formula	space group	case	theory	remark	result
W₂SSe₃	P2₁/m	-	r2SCAN+D3(BJ)	-	calculated band-gap energy 1.06 eV
hafnium tin oxide HfSn₃O₈	P2/m	+2.4% biaxial strain in the (001) plane	DFT-PBE	-	electron effective mass m* 0.20 m₀
Ca₂ZnO₂Cl₂	I4/mmm	at 10 GPa	DFT-PBEsol	-	electron effective mass m* 0.60 m₀
InAlCO	P3m1	+1.2% biaxial strain in the (0001) plane	LAK	-	calculated band-gap energy 0.00 eV
bismuth sulfide Bi₂S₃	-	freestanding sheet, on the lattice of Bi2Se3	DFT-r2SCAN	-	average nearest-neighbor distance 2.808 angstrom; out-of-plane distance between the outermost atoms 6.367 angstrom; avg. 1NN shell distance (S site) 2.886 angstrom
LuGaO3	P63/mmc	+0.5% biaxial strain in the (0001) plane	DFT-PBEsol	-	E(ε) − E(0) 0.337 meV atom⁻¹; average in-plane stress (tensile positive) 1.157 GPa
Ta₂Mo₂SeTe₇	Pm	+1.5% biaxial strain in the (001) plane	DFT (LDA)	-	calculated band-gap energy 0.00 eV
gold bismuth chloride AuBiCl₄	C2/m	-	PET-MAD-S 1.6+D3(BJ) (machine-learned potential)	-	lowest zone-centre optic mode frequency (negative when imaginary) -139.7 cm-1
ScAlN2	R-3m	R-3m order with 25% unlike pairs	DFT-r2SCAN	-	atomic volume 9.8 Å^3/atom
gallium aluminum oxide Ga₃AlO₆	R3	+2% biaxial strain in the (0001) plane	DFT-PBE	-	lattice parameter a 5.101 angstrom; lattice constant c 13.33 angstrom; D_calc 5.510 g/cm³; average nearest-neighbor distance 1.950 angstrom; min. Al–1NN distance 1.922 angstrom; largest Al–ligand distance in the first coordination shell 2.004 angstrom
copper gallium aluminum oxide Cu₂GaAlO₄	P3̄m1	-	optB86b-vdW	doubtful: it includes the strain energy of another functional's geometry	formation energy per atom -1.88 eV/atom
intermetallic RuAu₄	R3̄m	+1.5% biaxial strain in the (0001) plane	SevenNet-0 (machine-learned potential)	-	E(ε) − E(0) 4.507 meV atom⁻¹; average in-plane stress (tensile positive) 2.625 GPa